Computed values

| compound | symmetry | system | functional | remark | result |
|---|---|---|---|---|---|
| Hf3Ta2S5Se5 | P3m1 | I substituting for S (site 1 of 5), 1 in 15 | optB88-vdW | - | density of states within about 0.4 eV of the Fermi level 0.320 states/eV per atom |
| Cu2 O5 S1 | No. 12 | N at the O position (NO) (site 3 of 4), on 1 of 20 sublattice sites | DFT (r2SCAN) | - | lattice constant a 9.526 Å; lattice constant b 6.171 Å; lattice constant c 7.362 Å; mean distance from the doped site to its nearest neighbour 1.589 Å; change in volume per atom -0.736 % |
| S2 Ta3 | No. 139 | neutral C interstitial defect (Cᵢ), pure-element reservoirs, 25-atom supercell | r2SCAN+D3(BJ) | - | formation energy 1.89 eV |
| As1 Sc4 Se4 | No. 87 | - | vdW-DF-cx | - | density of states within about 0.2 eV of the Fermi level 0.302 states/eV per atom |
| Pd5 Rh1 | No. 65 | (010) face, 5.8 Å slab | DFT-PBEsol | - | work function 5.18 eV |
| In4La2PtLi | Pm | - | MACE-MPA-0 (machine-learned potential) | - | volume 24.5 Å³ per atom |
| Co2 In1 Ti2 | No. 127 | - | SevenNet-0 (machine-learned potential) | - | shear modulus (Hill average) 33.47 GPa; Young's modulus (Hill average) 92.59 GPa; elastic constant C11 186.5 GPa; elastic constant C12 94.54 GPa; elastic constant C13 114.9 GPa; elastic constant C33 164.9 GPa |
| Ba3 Ni1 O9 Sb2 | No. 164 | neutral Ni antisite on the Sb site (NiSb), 30-atom supercell | DFT (r2SCAN) | - | net spin moment of the cell 4.957 μB; largest spin moment on one atom 1.797 μB |
| BaAgSi | Immm | (100) surface, 6.7 Å film | hybrid DFT (HSE06) | - | work function 3.20 eV |
| Bi1 La4 Te7 | No. 115 | neutral Bi antisite on the Te site (BiTe) (site 4 of 5), 24-atom supercell | r2SCAN+SOC | doubtful | density of states within about 0.4 eV of the Fermi level 0.265 states/eV per atom |
| Ac1 O6 Sc1 Te1 | No. 149 | neutral Li interstitial defect (Liᵢ), pure-element reservoirs, 27-atom supercell | LAK | doubtful: it includes the strain energy of another functional's geometry | formation energy -0.30 eV |
| Ca1 Cl3 Rb1 | No. 127 | (101) face, 6.5 Å slab | DFT (r2SCAN) | - | surface energy 0.27 J/m² |